When BaSnS2 (space group R-3m) is calculated with DFT (PBEsol), the lowest optical phonon at the zone centre (negative if imaginary) is 40.47 cm⁻¹.
We ran DFT (PBE) on Hf6Ni16Sn6Ge (space group Fm-3m) and found that its magnetic moment is 0.00 μB/atom.
When SrH4O3 (space group Pmc21, no. 26) is calculated with GLLB-SC (remark: doubtful), the hole mass (harmonic mean over directions) is 3.651 m_e.
We ran PET-OMat-S (machine-learned potential) on GaAlN2 (space group P3m1) (-1% biaxial strain in the (0001) plane) and found that its volume is 11.0 Å³/atom.
We ran DFT-LDA on α-WO3 (space group P4/nmm, no. 129) (+1.6% (001) biaxial strain, out-of-plane dimension fixed) (remark: without LO-TO splitting) and found that its highest zone-center phonon is 993 cm-1.
When BaSrTi2O6 (space group P4mm) (+3% biaxial strain in the (001) plane) is calculated with DFT (PBEsol) (remark: doubtful), the strain normal to the (001) plane is -2.372 %.
When In3Se2S (space group Cm, no. 8) (under biaxial strain of +2% in the (100) plane) is calculated with DFT-LDA (remark: doubtful: the gap is so narrow that the bands may be inverted), the hole mass (harmonic mean over directions) is 0.101 m_e.
We ran DFT (PBEsol) on Mn (space group Im-3m, no. 229) (remark: not the ground state) and found that its elastic constant C12 is 253.0 GPa, its elastic constant C44 is 141.7 GPa and its largest spin moment on one atom is 0.633 μB. Measurements on Mn (α (A12), I-43m) find an ordered moment of 0.5 μB (for Mn, 24g1 site).